O-vacancy defect in a-In-Ga-Zn-O of metal composition In:Ga:Zn = 1:4:1 (atomic) was studied in HISS (remark: a learned potential made the glass; not checked against measurements), where its σ over sites of the lowest single-hop barrier for vacancy migration, charge +2 equals 0.32 eV.
interstitial F in amorphous InGaZnO4 (cooled at 270 K/ps) was studied in HSE06 hybrid DFT (remark: a learned potential made the glass; not checked against measurements; a lower hop is often missed; one hop doesn't show how mobile it is), where its site-to-site σ of the lowest single-hop barrier, F moving in charge state -1 equals 0.54 eV.